Calculated properties

monoclinic LaAgK$_2$Cl$_6$ [P2$_1$/c] by r2SCAN+rVV10 -> m$_e$* (DOS) 43 m0, effective density of states in the conduction band at 300 K 7.1e+21 cm^-3, energy offset of the second conduction band from the first 0.00 eV, hole effective mass 3.3 m0, density-of-states mass m$_d$* for holes 9.3 m0, valence band effective density of states N$_v$ at 300 K 7.1e+20 cm^-3
monoclinic LiGaSe$_2$O$_8$ [C2/m] by DFT (r2SCAN) -> Ga 4s PDOS per atom integrated over occupied states 0.5, centre of gravity of the occupied Ga 4s states with respect to the top of the valence band -7.34 eV, Ga 4p PDOS per atom integrated over occupied states 0.8, centre of gravity of the occupied Ga 4p states with respect to the top of the valence band -5.49 eV, Se 4p PDOS per atom integrated over occupied states 1.4, centre of gravity of the occupied Se 4p states with respect to the top of the valence band -5.69 eV
triclinic ordered Zr$_{0.5}$Ti$_{0.5}$Br$_3$ [P-1] by r2SCAN+U+rVV10 -> mean Bader charge on zirconium atoms 2.18 e, mean Bader charge on titanium atoms 1.53 e, mean Bader charge on bromine atoms -0.62 e
monoclinic Pu$_2$InKCl$_8$ [P2/m] by r2SCAN+rVV10 -> magnetization M 0.83 μB/atom